GdCsS₂ (P6₃/mmc, #194) by HSE06 -> clamped-ion dielectric permittivity ε(∞) 4.54, index of refraction 2.13, optical birefringence 0.120, reflectance R (hν < E_g) 0.131, high-frequency polarizability α_∞ 15.1 Å³ per formula unit
SrCuSF (P4/nmm) by HSE06 -> clamped-ion dielectric permittivity ε(∞) 4.54, index of refraction 2.13, optical birefringence 0.283, reflectance R (hν < E_g) 0.130, high-frequency polarizability α_∞ 8.67 Å³ per formula unit